compound; functional; distance between the newly bonded Sn and O atoms in the first product [Å]; Sn-O Mayer BO (bond formed, product 1); partial atomic charge (Hirshfeld) on Sn in product 1 [e]; distance between the newly bonded H and Cl atoms in the second product [Å]; MBO(H–Cl) for the new bond in the second product
SnCl2 + CH3CH2OH → Sn(CH3CH2O)Cl + HCl (gas-phase protonolysis); ωB97X-D3(BJ); 1.95; 0.98; 0.50; 1.28; 0.99